* AlGd2SbO7 in Imma: r²SCAN theoretical density 7.24 g/cc, energy above the lowest-energy combination of other phases 10 meV atom⁻¹, energy of cohesion 6.12 eV per atom
* AgBaO2 in P4/mmm: r²SCAN ΔHf -1.62 eV per atom
* As10S12O12 in R-3m: the Bethe-Salpeter equation (on r2SCAN's bands) Eb^BSE (lowest singlet exciton) 1.851 eV, first bright exciton energy above S1 1381 meV, energy spacing from the lowest singlet exciton (S1) to the first nondark one 421 meV, exciton singlet–triplet splitting 978.3 meV
* InYNa2Se4 in P2/c: r²SCAN theoretical density 4.74 g/cc, energy of cohesion 3.78 eV per atom
* CrSi2 in I4/mmm: r²SCAN ΔHf -0.27 eV per atom; vs experimental value: CrSi2 (P6222): formation enthalpy -80 kJ/mol (298 K)
* GaGe2 in I41/amd: r²SCAN V/N 23.1 Å³/atom
* Cu3O5B in P21/c: r2SCAN+U maximum on-site magnetic moment 0.67 μB, saturation magnetic polarisation Js 0.00 T, energy change from FM to the most stable non-FM ordering -9 meV per magnetic atom
* Zr2Se5S in Pm: r2SCAN+rVV10 shear modulus 23 GPa, Young modulus 58 GPa
* Ge3Se4 in R-3m, (0001) surface: r2SCAN+D3 surface energy per unit area 0.18 J/m^2
* NbZr2C3 in P63/mmc, (10-12) slab: PBEsol surface energy per unit area 2.62 J/m^2
* Sr2CsI5 in P21/c: r²SCAN lattice thermal conductivity κa at room temperature from r2SCAN BTE calculations 0.30 W/(m K), lattice thermal cond. κ_latt ∥ b (T = 300 K, r2SCAN, Boltzmann eq.) 0.31 W/(m K), c-axis κ_lat at room temperature from first-principles Boltzmann transport (r²SCAN) 0.33 W/(m K), MFP below which phonons contribute 50% of κ_lat at room temperature (r²SCAN, BTE) 8.7 nm, isotopically pure average lattice thermal conductivity at room temperature (r2SCAN, BTE) 0.31 W/(m K), 4ph scattering rate Γ_4ph normalised by the total rate for heat-carrying modes at room temperature (BTE with r2SCAN force constants) 16.2 %
* Sc4MgLi2Ge2Si6O24 in P-1: r²SCAN V/N 11.9 Å³/atom
* Mo4SiO8 in F-43m: r2SCANh optical dielectric constant 6.06, frequency of the softest optical mode at the Brillouin-zone center 149 1/cm, highest phonon frequency at Γ with the non-analytical term correction 836 1/cm
* NO2F in Aea2, (011) slab: r2SCAN+rVV10 surface energy per unit area 0.02 J/m^2
* La3Th2As5 in I4/mmm, spin-orbit: if heavy: the bands' velocities (r2SCAN, with PBEsol's spin-orbit correction) plasma energy ħω_p (r2SCAN) 3.68 eV
* CoFe3U2 in R-3m: r²SCAN net spin moment 0.32 μB per atom
* BaHg5 in P6/mmm, (11-20) surface: PBEsol surface energy per unit area 0.42 J/m^2
* delafossite AlAgO2 in R-3m: HSE06 ΔHf -2.03 eV per atom
* Ag2PdO3 in P63cm: strained cells' stresses (r2SCAN) longitudinal elastic constant supplied to AMSET 148 GPa
* HfZrSb in Pnma: Ziman's formula (on r2SCAN's electron-phonon coupling, with PBEsol's spin-orbit correction) (1/ρ)(dρ/dT) of the phonon-limited resistivity at room temperature in r2SCAN with any SOC correction 0.352 % per K
* BeCaGe in P-6m2: r²SCAN ΔHf -0.48 eV per atom
* AlPt5I2 in I4/mmm: r2SCAN+D4 bulk elastic modulus 51 GPa
* Cu3SeS2 in Imm2: r2SCAN, from the Fermi surface average unscreened plasma frequency 5.17 eV
* B1 ScN: AMSET without the carriers' screening of phonons (r2SCAN's bands fitted to HSE06's, with spin-orbit coupling) polar optical phonon (POP) fraction of intrinsic electron scattering at 900 K 98 %, thermoelectric power factor (PF) anisotropy ratio, best/worst axis, with electron doping optimised for the best axis (AMSET, T = 900 K) 1.0, n-type PF_max at 900 K (AMSET, best axis) 24.7 μW/(cm K²), electrical conductivity σ calculated with AMSET for 10¹⁹ cm⁻³ electron doping at 900 K 72 S/cm, AMSET-calculated mobility at 900 K for an electron concentration of 10¹⁹ cm⁻³ 45 cm²/(V s)
* TiMgSc2B4N2 in R-3m: phonons alone in r2SCAN, at 300 K electron mean free path λ at room temperature (r2SCAN, with any SOC correction) 13.1 nm, phonon contribution to the electrical resistivity at room temperature 20.54 micro-ohm cm
* BeCl2 in I41/acd: r2SCAN+rVV10 ΔHf -1.71 eV per atom; vs experimental value: BeCl2 (α): formation enthalpy -490 kJ/mol (single crystal, 298 K)
* Al3Ga2SI9 in P-1: HSE06 calculated energy gap 3.03 eV
* Ga2InRu in P42/mnm: r2SCAN+rVV10 bulk elastic modulus 113 GPa
* Sc4Ca2SiS5 in P2/m: r²SCAN width of the hyperbolic energy window 0.42 eV, CIELAB chroma C*ab 4, L* colour parameter 56, redness (a*) 2, CIE 1976 colour parameter b* 3, minimum plasma energy over polarizations 1.74 eV
* Al2RhRu in Fm-3m: PBEsol bulk elastic modulus 219 GPa
* LiGeNbO5 in Pnma: r2SCAN+rVV10 theoretical density 4.32 g/cc, energy above the lowest-energy combination of other phases 28 meV atom⁻¹, energy of cohesion 5.79 eV per atom
* AcKTe2 in Fd-3m: r2SCAN+rVV10 shear modulus 17 GPa, Young modulus 42 GPa